Simulation summary

Ba2CaHf3O9 (Amm2) / PBE / calculated band gap E_g: 3.66 eV
orthorhombic ordered Zr0.5Ti4.5Ge3 (Amm2), under an applied pressure of 6 GPa / PBEsol / calculated band gap E_g: 0.00 eV
cubic perovskite strontium tin oxide / LAK / calculated band gap E_g: 2.40 eV [lab value: SrSnO3 (Pnma): band gap = 4.0 eV (approximate value)]
tetragonal ordered Sn0.25Si0.25Ge0.5 (P-4m2), ε_biax = -1% in the (001) plane / PBE / calculated band gap E_g: 0.00 eV
tetragonal TiCuAl (I4mm), fixed NiCuAl cell / LDA / calculated band gap E_g: 0.00 eV
trigonal In3B3Sb5As (P3m1) / PBE / calculated band gap E_g: 0.00 eV
WSe2 (tungsten(IV) selenide), sheet, +1% equibiaxial in-plane strain / GFN1-xTB (tight binding) / calculated band gap E_g: 1.89 eV
InSb (R-3m), at 2 GPa / BLYP / calculated band gap E_g: 0.00 eV [lab value: InSb (cubic, F-43m) at ambient pressure: band gap = 0.18 eV (300 K)]
rhombohedral ordered Sn0.2Si0.8C (R3m), under biaxial strain of +1.5% in the (10-10) plane, other dimensions fixed / PBEsol / calculated band gap E_g: 0.59 eV
trigonal SbBN2 (P-3m1) / r²SCAN+rVV10 / calculated band gap E_g: 1.84 eV
monoclinic In2GaPAs2 (Cm), +0.5% uniaxial strain parallel to [001] / PBEsol (remark: doubtful: the gap is so narrow that the bands may be crossed or inverted) / calculated band gap E_g: 0.06 eV
Sc3InO6 (Pc) / RPBE / calculated band gap E_g: 3.97 eV